Cu3PSe3S in Cm, at 300 K; r²SCAN; wavenumber below which modes carry 50% of the heat in a polycrystal with 100 nm grains: 40 cm^-1; wavenumber below which modes carry 90% of the heat in a polycrystal with 100 nm grains: 89 cm^-1
Sr2ScGaS5 in Cmc21, at a temperature of 300 K; r²SCAN; wavenumber below which modes carry 50% of the heat in a polycrystal with 100 nm grains: 67 cm^-1; wavenumber below which modes carry 90% of the heat in a polycrystal with 100 nm grains: 182 cm^-1
BiInIrO6 in P-31c, at a temperature of 600 K; r²SCAN; wavenumber below which modes carry 50% of the heat in a polycrystal with 100 nm grains: 53 cm^-1; wavenumber below which modes carry 90% of the heat in a polycrystal with 100 nm grains: 401 cm^-1
K3PuO4(OH)2·2H2O in P21/c, at a temperature of 300 K; r²SCAN; wavenumber below which modes carry 50% of the heat in a polycrystal with 100 nm grains: 40 cm^-1; wavenumber below which modes carry 90% of the heat in a polycrystal with 100 nm grains: 147 cm^-1
Cr3(PO4)2 in P21/c, at 600 K; r2SCAN+U; wavenumber below which modes carry 50% of the heat in a polycrystal with 100 nm grains: 79 cm^-1; wavenumber below which modes carry 90% of the heat in a polycrystal with 100 nm grains: 233 cm^-1
LiFeSe4O10 in Pnc2, at 300 K; r2SCAN+U; wavenumber below which modes carry 50% of the heat in a polycrystal with 100 nm grains: 51 cm^-1; wavenumber below which modes carry 90% of the heat in a polycrystal with 100 nm grains: 147 cm^-1
HfZr2Ni4Bi2Sb2 in I-42m, at a temperature of 600 K; r²SCAN; wavenumber below which modes carry 50% of the heat in a polycrystal with 100 nm grains: 58 cm^-1; wavenumber below which modes carry 90% of the heat in a polycrystal with 100 nm grains: 139 cm^-1
LiLuF4 in I41/a, at 600 K; r²SCAN; wavenumber below which modes carry 50% of the heat in a polycrystal with 100 nm grains: 54 cm^-1; wavenumber below which modes carry 90% of the heat in a polycrystal with 100 nm grains: 309 cm^-1
BiCuO3 in P21/c, at a temperature of 600 K; r²SCAN; wavenumber below which modes carry 50% of the heat in a polycrystal with 100 nm grains: 46 cm^-1; wavenumber below which modes carry 90% of the heat in a polycrystal with 100 nm grains: 236 cm^-1
AgHfO(PO4) in C2/c, at a temperature of 300 K; r²SCAN; wavenumber below which modes carry 50% of the heat in a polycrystal with 100 nm grains: 124 cm^-1; wavenumber below which modes carry 90% of the heat in a polycrystal with 100 nm grains: 628 cm^-1
Mn2FeGaO6 in P1, at a temperature of 300 K; r2SCAN+U; wavenumber below which modes carry 50% of the heat in a polycrystal with 100 nm grains: 105 cm^-1; wavenumber below which modes carry 90% of the heat in a polycrystal with 100 nm grains: 265 cm^-1
HfSi2O6 in C2/c, at a temperature of 300 K; r²SCAN; wavenumber below which modes carry 50% of the heat in a polycrystal with 100 nm grains: 95 cm^-1; wavenumber below which modes carry 90% of the heat in a polycrystal with 100 nm grains: 318 cm^-1